Simulation summary

Task: estimate the DFT-HSE06 result for monoclinic Ag$_{3}$As$_{11}$ in Cm ((001) plane strained biaxially by +2%, remaining dimensions unchanged).
Answer: theoretical bandgap 0.9 eV

Q: What does SCAN give for tetragonal Fe$_{3}$N$_{2}$ in I4/mmm (uniaxial strain ε = -0.75% along [100]) (remark: not the ground state)?
A: The theoretical bandgap is 0.0 eV.

Task: estimate the PBEsol0 result for rhombohedral Y$_{2}$CS in R3m (biaxially strained by -2.25% in the (11-20) plane).
Answer: theoretical bandgap 1.5 eV

Q: What does TPSSh give for rhombohedral BaSb$_{2}$Al$_{2}$O$_{7}$ in R32?
A: The theoretical bandgap is 4.2 eV.

Task: estimate the DFT-r2SCAN result for tetragonal InAgAuNi in I-4m2.
Answer: theoretical bandgap 0.0 eV

Q: What does LDA (VWN) give for TaRuSb in F-43m (+3.6% uniaxial strain along [001])?
A: The theoretical bandgap is 0.5 eV.

Q: What does LMBJ give for orthorhombic Cd$_{2}$SrO$_{3}$ in Immm (fixed SrZn$_{2}$O$_{3}$ cell)?
A: The theoretical bandgap is 1.7 eV.

Task: estimate the DFT-PBEsol result for DyWO4 in Cmmm (remark: doubtful: the cells may be in different spin or electronic states, so their differences needn't come from the stated change).
Answer: theoretical bandgap 0.0 eV